Computed values

r²SCAN predicts that a Ga atom (bonded to 5 O; 3.74 Å from the defect) at an O vacancy holding one H (charge -1; as H on metal; the missing O was bonded to 2 In and 2 Zn; nearest metals Zn at 1.9 Å, In at 2.0 Å, In at 2.5 Å, Zn at 2.8 Å and In at 3.5 Å) in InGaZnO₄ quenched into the amorphous state at 270 K ps⁻¹ (remark: not checked against measurements; a learned potential made the glass; metals trap two of the electrons, and in HSE06 such forms are almost never as stable as charge +1; includes a lasting rearrangement of the glass; without the cell's charged background, about 0.2 eV higher per unit of positive charge; with the core hole its sign may differ) has an initial-state Ga 1s core-level shift (CLS) from the mean Ga binding energy in the defect-free film of 0.01 eV and an initial-state chemical shift of the Ga 1s XPS binding energy from the same atom's defect-free value of 0.15 eV.